Computed values

According to r²SCAN+U, VNiLiO4 (Imma, No. 74) (remark: without scattering by spins) has a r2SCAN+U phonon thermal conductivity in the a direction at 300 K from Boltzmann transport theory of 10.49 W/(m·K), a lattice thermal conductivity along the b axis at 300 K (BTE, r2SCAN+U) of 7.22 W/(m·K), a lattice thermal conductivity along the c axis at 300 K (BTE, r2SCAN+U) of 8.91 W/(m·K), a largest principal value of the r2SCAN+U BTE lattice thermal conductivity tensor at 300 K of 10.49 W/(m·K) and an average lattice thermal conductivity of the isotopically pure crystal at 300 K (BTE, r2SCAN+U) of 8.95 W/(m·K).
At the ensemble Monte Carlo (on r²SCAN's valleys corrected by HSE06) level, KMgAs (P4/nmm) shows a drop in electron drift velocity from its peak to its value at twice the peak field at 600 K of 31 %, a peak electron drift velocity at 600 K of 0.91 10⁷ cm/s, an electric field to reach 90% of the maximum electron drift velocity at 600 K of 47 kV/cm, a Monte Carlo electron mobility along the field at 600 K of 190 cm2/V·s, a field strength at which the electron velocity peaks at 600 K of 62 kV/cm and an electron ⟨E⟩ at 100 kV/cm, 600 K of 0.668 eV.